compound; space group; system; functional; result
ScBa₂TaO₆; Pmm2; -; DFT (PBE); atomic volume 14.4 A^3/atom
titanium(IV) selenide; Fm3̄m; external pressure of 2 GPa; DFT (PBEsol); "mean density of states in a window of roughly ±0.2 eV centred on EF 1.060 states/eV per atom; avg. Fermi velocity vF 2.476 10⁵ m/s; spin polarization near EF 79.15 %; maximum spin magnetic moment on a single atom 0.340 μ_B"
CoPtSi₂; P2₁; +2.25% (010) biaxial strain, out-of-plane dimension fixed; DFT (PBEsol); theoretical Eg 0.00 eV
Cs₂TeSe₂; Cmc2₁; uniaxially strained by -0.8% along [010]; DFT-LDA; hole eff. mass (directional harmonic avg.) 1.295 m0